According to r2SCAN+rVV10, an adsorbed Fe_3 cluster on the clean (001) surface of C54-type TiSi2 (lowest-energy motif found, surface reactions not excluded) (remark: may include a change of the surface itself; it reacts with the surface, and a lower structure may well be missing; its magnetic state differs between methods; the thin slab distorts; the surface is metastable, as it has a lower form) has a shortest Fe-Fe distance within the cluster of 2.41 Å, a shortest distance to a surface Si atom of 2.20 Å, a net Bader charge on the cluster of -1.15 e, a net Hirshfeld spin moment on the cluster of 5.6 μB and an adhesion energy against the free cluster frozen in this shape (positive if bound) of 11.19 eV.